Computed values

Q: What does PBEsol+SOC give for a (101)-oriented slab of AgMgSc4 (about 13 Å thick, with Zr for the outermost Sc)?
A: The DOS near E_F (about ±0.2 eV) is 1.476 states/eV per atom.

Task: estimate the SevenNet-0 (machine-learned potential) result for Al substituting for Co in Co2FeSi (Fm-3m) (1 in 16).
Answer: energy of substitution 0.8 eV

Q: What does r2SCAN give for N4Sc2Zr3(10-10) (No. 164) (8.3 Å film)?
A: The mean nearest-neighbour distance is 2.146 Å, the slab thickness between the outermost nuclei is 7.122 Å and the closest atom–atom distance is 2.019 Å.

Task: estimate the PBEsol result for Al3Co3Ta2 (No. 115).
Answer: calculated E_g 0.0 eV

Q: What does TASK give for a tungsten substitutional (W_Ag) (site 1 of 2) in 4H-elemental silver (1 in 36) (remark: doubtful)?
A: The DOS near E_F (about ±0.4 eV) is 0.310 states/eV per atom.

Task: estimate the r2SCAN result for AsBaIn(100) (No. 62) (7.8 Å film).
Answer: workfunction 3.3 eV

Task: estimate the r²SCAN+SOC result for the (10-10) surface of Sc6MoAs2 (P-62m) (12.6 Å film).
Answer: workfunction 2.8 eV

Task: estimate the r2SCAN result for ordered Al0.5Ga0.5N (No. 8).
Answer: volume per atom 11 Å³ per atom

Task: estimate the HSE06 result for a neutral copper-on-cobalt antisite defect (Cu_Co) in AgCoCu (No. 12) (36-atom cell).
Answer: DOS near E_F (about ±0.4 eV) 0.244 states/eV per atom, spin polarization ratio near the Fermi energy -19.90 %, total magnetization of the cell 21.65 Bohr magnetons and largest local spin magnetic moment μ_spin 2.083 Bohr magnetons

Task: estimate the r2SCAN result for Ge4Ir(001) (No. 68) (11.4 Å film).
Answer: mean nearest-neighbour distance 2.461 Å, slab thickness between the outermost nuclei 10.03 Å and closest atom–atom distance 2.368 Å

Task: estimate the PBEsol result for Hg2S3Te2Zn3 (No. 8).
Answer: volume per atom 25 Å³ per atom

Task: estimate the GAM result for AlNi4Zn(100) (No. 12) (15.3 Å film).
Answer: workfunction 4.3 eV